Computed values

Compound, Space group, Case, Method, Remark, Ionization energy [eV]
CdPbO2, P4mm, "sheet, 2-layer", rev-vdW-DF2, doubtful, 4.0